First-principles data

crystal & case & method & remark & result \\
\hline
amorphous In-Zn mixed oxide with a molar In-to-Zn ratio of 2:1 & O atom (of a hydroxyl; neighbours In at 2.22 Å (which has 6 O), In at 2.24 Å (6 O), In at 2.65 Å (6 O); H at 0.974 Å; 0.97 Å from the defect) at interstitial H (charge -1; as a hydroxyl; nearest metals Zn at 2.6 Å, In at 2.7 Å, In at 2.8 Å, Zn at 2.9 Å and In at 3.1 Å) & LAK on r2SCAN geometries & such values missed their lab check; a learned potential made the glass; it may ionize in a larger cell; metals trap two of the electrons, and in HSE06 such forms are almost never as stable as charge +1 & C_Q (e²qQ/h) of ¹⁷O -6.02 MHz; electric field gradient asymmetry parameter 0.09 \\
amorphous In-Ga-Zn oxide (In:Ga:Zn = 4:2:3) & O atom (bonded to 2 In and 2 Zn; 3.11 Å from the defect) at an O vacancy (charge 0; the missing O was bonded to 3 In and 1 Zn; nearest metals In at 1.7 Å, In at 2.1 Å, Zn at 2.4 Å, In at 2.7 Å and Zn at 3.1 Å) & HSE06 on r2SCAN geometries & such values missed their lab check; a learned potential made the glass; it may ionize in a larger cell & C_Q (e²qQ/h) of ¹⁷O 2.49 MHz \\
amorphous In-Ga mixed oxide with a molar In-to-Ga ratio of 2:1 & O atom (bonded to 1 In and 2 Ga; 3.28 Å from the defect) at an O vacancy (charge 0; the missing O was bonded to 2 In and 1 Ga; nearest metals In at 1.5 Å, In at 1.8 Å, Ga at 1.9 Å, Ga at 3.5 Å and In at 3.6 Å) & HSE06 on r2SCAN geometries & such values missed their lab check; a learned potential made the glass & C_Q (e²qQ/h) of ¹⁷O 5.65 MHz \\
amorphous indium gallium zinc oxide with an atomic ratio of In:Ga:Zn = 1:2:1 & O atom (bonded to 3 Ga; 3.96 Å from the defect) at interstitial H (charge +1; as a hydroxyl; nearest metals In at 2.7 Å, Ga at 2.9 Å, In at 2.9 Å, Ga at 3.2 Å and Ga at 3.3 Å) & HSE06 on r2SCAN geometries & such values missed their lab check; a learned potential made the glass; includes a lasting rearrangement of the glass & C_Q (e²qQ/h) of ¹⁷O 5.33 MHz \\
Ga2O3 in the amorphous phase & O atom (bonded to 3 Ga; 3.73 Å from the defect) at interstitial H (charge +1; as a hydroxyl; nearest metals Ga at 2.4 Å, Ga at 2.4 Å, Ga at 2.7 Å, Ga at 2.7 Å and Ga at 2.7 Å) & DFT (r2SCAN) & such values missed their lab check; a learned potential made the glass & C_Q (e²qQ/h) of ¹⁷O 5.19 MHz; electric field gradient asymmetry parameter 0.41 \\
underdense amorphous InGaZnO4 of density 4.75 g/cm³ & O atom (bonded to 1 In and 3 Zn; 3.34 Å from the defect) at interstitial H (charge -1; as a hydroxyl; nearest metals In at 2.6 Å, Zn at 2.7 Å, In at 2.7 Å, Ga at 3.0 Å and Ga at 3.1 Å) & DFT (r2SCAN) & such values missed their lab check; a learned potential made the glass; metals trap two of the electrons, and in HSE06 such forms are almost never as stable as charge +1 & C_Q (e²qQ/h) of ¹⁷O 3.53 MHz; electric field gradient asymmetry parameter 0.32 \\
amorphous Ga-Zn oxide (Ga:Zn = 1:2) & O atom (bonded to 1 Ga and 3 Zn; 3.30 Å from the defect) at interstitial H (charge -1; as a hydroxyl; nearest metals Ga at 2.3 Å, Ga at 2.5 Å, Ga at 2.6 Å, Zn at 3.1 Å and Zn at 3.1 Å) & LAK on r2SCAN geometries & such values missed their lab check; a learned potential made the glass; metals trap two of the electrons, and in HSE06 such forms are almost never as stable as charge +1 & C_Q (e²qQ/h) of ¹⁷O 2.93 MHz \\
amorphous In-Ga-Zn oxide (In:Ga:Zn = 5:1:3) & O atom (bonded to 3 In and 1 Ga at 1.85 to 2.41 Å), defect-free, quenched sample 4 & LAK on r2SCAN geometries & such values missed their lab check; a learned potential made the glass & C_Q (e²qQ/h) of ¹⁷O -2.56 MHz \\
amorphous indium gallium zinc oxide with an atomic ratio of In:Ga:Zn = 10:1:1 & O atom (neighbours Ga at 1.92 Å (which has 5 O), In at 2.15 Å (4 O), In at 2.16 Å (6 O), In at 2.31 Å (6 O); 2.29 Å from the defect) at an O vacancy holding one H (charge +1; as H on metal; the missing O was bonded to 3 In; nearest metals In at 1.9 Å, In at 2.2 Å, In at 2.8 Å, In at 3.3 Å and In at 3.6 Å) & HSE06 on r2SCAN geometries & such values missed their lab check; a learned potential made the glass & C_Q (e²qQ/h) of ¹⁷O -1.62 MHz; electric field gradient asymmetry parameter 0.41 \\
amorphous indium gallium zinc oxide with an atomic ratio of In:Ga:Zn = 3:1:2 & O atom (bonded to 1 In, 1 Ga and 1 Zn; 3.12 Å from the defect) at interstitial H (charge -1; as a hydroxyl; nearest metals In at 2.6 Å, In at 2.6 Å, Ga at 2.7 Å, Zn at 2.8 Å and In at 3.1 Å) & LAK on r2SCAN geometries & such values missed their lab check; a learned potential made the glass; it may ionize in a larger cell; metals trap two of the electrons, and in HSE06 such forms are almost never as stable as charge +1 & C_Q (e²qQ/h) of ¹⁷O 4.27 MHz \\
amorphous indium gallium zinc oxide with an atomic ratio of In:Ga:Zn = 2:1:1 & O atom (bonded to 2 In and 1 Zn; 2.55 Å from the defect) at an O vacancy (charge 0; the missing O was bonded to 3 In and 1 Zn; nearest metals Zn at 1.7 Å, In at 2.1 Å, In at 2.1 Å, In at 2.6 Å and In at 3.5 Å) & DFT (r2SCAN) & such values missed their lab check; a learned potential made the glass & C_Q (e²qQ/h) of ¹⁷O 4.93 MHz; electric field gradient asymmetry parameter 0.34 \\
amorphous indium gallium zinc oxide with an atomic ratio of In:Ga:Zn = 1:1:2 & O atom (bonded to 1 Ga and 2 Zn; 2.99 Å from the defect) at an O vacancy holding one H (charge +1; as H on metal; the missing O was bonded to 1 Ga and 2 Zn; nearest metals Ga at 1.8 Å, Zn at 2.0 Å, Zn at 2.5 Å, Zn at 3.5 Å and Zn at 3.7 Å) & DFT (r2SCAN) & such values missed their lab check; a learned potential made the glass & C_Q (e²qQ/h) of ¹⁷O 4.93 MHz; electric field gradient asymmetry parameter 0.66 \\
amorphous In-Ga-Zn oxide (In:Ga:Zn = 1:3:2) & O atom (bonded to 2 Ga and 1 Zn at 1.83 to 2.00 Å), defect-free, quenched sample 1 & DFT (r2SCAN) & such values missed their lab check; a learned potential made the glass & C_Q (e²qQ/h) of ¹⁷O -6.31 MHz; electric field gradient asymmetry parameter 0.78 \\
amorphous indium gallium zinc oxide with an atomic ratio of In:Ga:Zn = 5:1:6 & O atom (bonded to 4 In at 2.11 to 2.32 Å), no defects, quench #1 & HSE06 on r2SCAN geometries & such values missed their lab check; a learned potential made the glass & C_Q (e²qQ/h) of ¹⁷O -2.64 MHz \\
amorphous Ga-Zn mixed oxide with a molar Ga-to-Zn ratio of 1:1 & O atom (bonded to 4 Zn at 1.96 to 2.09 Å), no defects, quench #2 & LAK on r2SCAN geometries & such values missed their lab check; a learned potential made the glass & C_Q (e²qQ/h) of ¹⁷O 0.97 MHz \\
amorphous indium gallium zinc oxide with an atomic ratio of In:Ga:Zn = 4:1:1 & O atom (bonded to 1 In and 2 Ga; 3.27 Å from the defect) at interstitial H (charge -1; as a hydroxyl; nearest metals Zn at 2.5 Å, In at 2.8 Å, In at 2.8 Å, Ga at 3.0 Å and Ga at 3.1 Å) & HSE06 on r2SCAN geometries & such values missed their lab check; a learned potential made the glass; it may ionize in a larger cell; metals trap two of the electrons, and in HSE06 such forms are almost never as stable as charge +1 & C_Q (e²qQ/h) of ¹⁷O 5.90 MHz \\
amorphous In-Ga mixed oxide with a molar In-to-Ga ratio of 1:1 & O atom (bonded to 2 In and 1 Ga; 3.20 Å from the defect) (the higher in coupling of 2 such) at an O vacancy (charge 0; the missing O was bonded to 2 In and 1 Ga; nearest metals In at 1.6 Å, In at 1.8 Å, Ga at 2.2 Å, Ga at 3.6 Å and Ga at 3.7 Å) & LAK on r2SCAN geometries & such values missed their lab check; a learned potential made the glass & C_Q (e²qQ/h) of ¹⁷O 5.76 MHz \\
amorphous indium gallium zinc oxide with an atomic ratio of In:Ga:Zn = 1:4:1 & O atom (bonded to 1 In, 1 Ga and 1 Zn at 1.88 to 2.13 Å), no defects, quench #2 & r2SCAN with semicore states & such values missed their lab check; a learned potential made the glass & C_Q (e²qQ/h) of ¹⁷O 2.51 MHz \\
amorphous indium gallium zinc oxide with an atomic ratio of In:Ga:Zn = 1:1:4 & O atom (bonded to 1 In and 3 Zn; 2.93 Å from the defect) at an O vacancy holding one H (charge +1; as H on metal; the missing O was bonded to 1 In, 1 Ga and 1 Zn; nearest metals In at 1.8 Å, Zn at 2.5 Å, Ga at 2.6 Å, In at 3.2 Å and Zn at 3.4 Å) & LAK on r2SCAN geometries & such values missed their lab check; a learned potential made the glass; the sign means little, as η is near 1 & C_Q (e²qQ/h) of ¹⁷O 2.39 MHz \\
amorphous In-Zn mixed oxide with a molar In-to-Zn ratio of 1:3 & O atom (bonded to 1 In and 3 Zn; 3.83 Å from the defect) at an O vacancy (charge 0; the missing O was bonded to 3 In and 1 Zn; nearest metals In at 2.0 Å, In at 2.0 Å, In at 2.7 Å, Zn at 2.7 Å and Zn at 2.9 Å) & DFT (r2SCAN) & such values missed their lab check; a learned potential made the glass; it may ionize in a larger cell & C_Q (e²qQ/h) of ¹⁷O -2.77 MHz; electric field gradient asymmetry parameter 0.74 \\
amorphous In-Zn mixed oxide with a molar In-to-Zn ratio of 1:1 & O atom (bonded to 3 In; 2.66 Å from the defect) at an O vacancy (charge 0; the missing O was bonded to 2 In and 2 Zn; nearest metals Zn at 1.6 Å, In at 2.0 Å, Zn at 2.1 Å, In at 2.3 Å and Zn at 3.4 Å) & LAK on r2SCAN geometries & such values missed their lab check; a learned potential made the glass; it may ionize in a larger cell & C_Q (e²qQ/h) of ¹⁷O 6.28 MHz \\
amorphous In-Ga-Zn oxide (In:Ga:Zn = 1:3:6) & O atom (bonded to 2 In, 1 Ga and 1 Zn; 2.80 Å from the defect) at an O vacancy (charge 0; the missing O was bonded to 2 In, 1 Ga and 1 Zn; nearest metals Zn at 1.8 Å, In at 1.8 Å, Ga at 2.3 Å, In at 2.6 Å and Zn at 3.3 Å) & LAK on r2SCAN geometries & such values missed their lab check; a learned potential made the glass; it may ionize in a larger cell; the sign means little, as η is near 1 & C_Q (e²qQ/h) of ¹⁷O 1.75 MHz \\
amorphous indium gallium zinc oxide with an atomic ratio of In:Ga:Zn = 3:1:1 & O atom (bonded to 3 In at 2.05 to 2.09 Å), no defects, quench #2 & DFT (r2SCAN) & such values missed their lab check; a learned potential made the glass & C_Q (e²qQ/h) of ¹⁷O 3.58 MHz; electric field gradient asymmetry parameter 0.55 \\
amorphous In-Zn oxide (In:Zn = 1:2) & O atom (of a hydroxyl; neighbours Zn at 2.04 Å (which has 4 O), Zn at 2.06 Å (3 O), Zn at 2.10 Å (5 O); H at 0.970 Å; 0.97 Å from the defect) at interstitial H (charge -1; as a hydroxyl; nearest metals Zn at 2.5 Å, Zn at 2.5 Å, Zn at 2.6 Å, Zn at 2.6 Å and In at 2.7 Å) & LAK on r2SCAN geometries & such values missed their lab check; a learned potential made the glass; it may ionize in a larger cell; metals trap two of the electrons, and in HSE06 such forms are almost never as stable as charge +1 & C_Q (e²qQ/h) of ¹⁷O -6.92 MHz; electric field gradient asymmetry parameter 0.25 \\